{"formula": "PdCu4Zn5", "sg": "P4/mmm", "case": "(110) facet, 8.3 Å thick layer", "xc": "r2SCAN meta-GGA", "remark": "doubtful", "N(E) within ~0.2 eV of EF [states/eV per atom]": 0.407}